Simulation summary

r²SCAN shifted to the HSE06 gap gives Ac₃Al₂RhO₉ (space group P3̄m1) an ordinary-ray index of refraction at a wavelength of 589 nm of 2.12 and a refractive index n_c at 589 nm of 2.13. r²SCAN shifted to the HSE06 gap + spin-orbit coupling predicts that PbYAgF₆ (space group P3̄1c) has an ordinary-ray index of refraction at a wavelength of 589 nm of 1.62 and a refractive index n_c at 589 nm of 1.60. r²SCAN shifted to the HSE06 gap gives CdPdF₆ (space group R3̄) an ordinary-ray index of refraction at a wavelength of 589 nm of 1.80 and a refractive index n_c at 589 nm of 1.83. r²SCAN shifted to the HSE06 gap gives In₃Al₂F₉ (space group R3̄c) an ordinary-ray index of refraction at a wavelength of 589 nm of 1.82 and a refractive index n_c at 589 nm of 1.80.